an O vacancy with added 2 F near the interface of amorphous HfO2 on amorphous In2O3, 2.0 Å into the amorphous HfO2 from interface 1 by hybrid DFT (HSE06) (remark: one site in one model) -> net spin moment (charge state +1) 1 μB, largest Hirshfeld spin of one atom, on O (charge state +1) 0.72 μB
V_O defect in the interface region of a-HfO2 on a-In3GaZn2O8, at a depth of 6.6 Å in amorphous In3GaZn2O8 from interface 2, with 1 Ga, 1 In and 1 Zn nearest neighbors by hybrid DFT (HSE06) (remark: one site in one model) -> net spin moment (charge state 0) 0.00 μB, shortest distance across the vacancy, Ga-In (charge state 0) 2.62 Å
C on Te's site in free-standing monolayer 2H-WTe2 by hybrid DFT (HSE06) (remark: such sites, shapes and spins missed their lab check) -> net spin moment (charge -2) 0.0 μB, distance from the C atom to its nearest neighbour, W (charge -2) 2.00 Å, Bader charge of the C atom (charge -2) -1.25 e
vacant Si site near the boundary between SiO2 and a Si(110) substrate, 6.7 Å into the Si from interface 1, at a site bonded to 4 Si by hybrid DFT (HSE06) (remark: one site in one model) -> net spin moment (charge state 0) 0.00 μB, shortest distance across the vacancy, Si-Si (charge state 0) 2.85 Å
vacancy of W in free-standing monolayer WSe2 (2H) under 2% biaxial compression by hybrid DFT (HSE06) (remark: the spin is unsure; such sites, shapes and spins missed their lab check) -> net spin moment (charge +1) 3 μB, net spin moment (charge 0) 2 μB, net spin moment (charge -1) 5 μB, net spin moment (charge -2) 2 μB
Ga vacancy near the pseudomorphic Al0.5Ga0.5N/GaN(0001) interface, 6.0 Å inside Al0.5Ga0.5N, measured from interface 2 with the N-polar (000-1) face of GaN, bonded to 4 N by hybrid DFT (HSE06) (remark: one site in one model) -> net spin moment (charge state -3) 0.00 μB, shortest distance across the vacancy, N-N (charge state -3) 3.54 Å
free-standing InSe monolayer with an Y adatom by hybrid DFT (HSE06) (remark: the same atoms are lower as another defect; such sites, shapes and spins missed their lab check) -> net spin moment (charge +2) 1 μB, distance from the Y atom to its nearest neighbour, Se (charge +2) 2.77 Å, height of the Y atom above the sheet's outer atomic plane (charge +2) 1.47 Å, Bader charge of the Y atom (charge +2) 1.49 e, net spin moment (charge +1) 0.0 μB, distance from the Y atom to its nearest neighbour, Se (charge +1) 2.71 Å
O vacancy near the interface of orthorhombic Hf0.5Zr0.5O2(100) on amorphous SiO2, distance to interface 2 = 5.8 Å, in a-SiO2, Si coordination number 2 by hybrid DFT (HSE06) (remark: one site in one model) -> net spin moment (charge state +2) 0.00 μB, shortest distance across the vacancy, Si-Si (charge state +2) 3.68 Å
an O vacancy near the interface of GeO2 on Ge(001), 0.1 Å into the amorphous GeO2 from interface 2, at a site bonded to 2 Ge by hybrid DFT (HSE06) (remark: one site in one model) -> net spin moment (charge state -1) 1 μB, shortest distance across the vacancy, Ge-Ge (charge state -1) 3.59 Å, largest Hirshfeld spin of one atom, on Ge (charge state -1) 0.51 μB
Au on S's site in free-standing monolayer 2H-WS2 by hybrid DFT (HSE06) (remark: such sites, shapes and spins missed their lab check) -> net spin moment (charge -1) 2 μB, distance from the Au atom to its nearest neighbour, W (charge -1) 2.74 Å, Bader charge of the Au atom (charge -1) -0.27 e
isolated aluminum adatom on an unsupported 2H-MoS2 monolayer by hybrid DFT (HSE06) (remark: such sites, shapes and spins missed their lab check) -> net spin moment (charge +1) 0.0 μB, distance from the Al atom to its nearest neighbour, S (charge +1) 2.65 Å, height of the Al atom above the sheet's outer atomic plane (charge +1) 1.90 Å, Bader charge of the Al atom (charge +1) 0.98 e, net spin moment (charge 0) 1 μB, distance from the Al atom to its nearest neighbour, S (charge 0) 2.60 Å
Bi adsorbed on free-standing monolayer 1T-PtSe2 by hybrid DFT (HSE06) (remark: such sites, shapes and spins missed their lab check) -> net spin moment (charge +1) 0.0 μB, distance from the Bi atom to its nearest neighbour, Pt (charge +1) 2.66 Å, height of the Bi atom above the sheet's outer atomic plane (charge +1) 1.28 Å, Bader charge of the Bi atom (charge +1) 0.96 e, net spin moment (charge 0) 1 μB, distance from the Bi atom to its nearest neighbour, Se (charge 0) 2.63 Å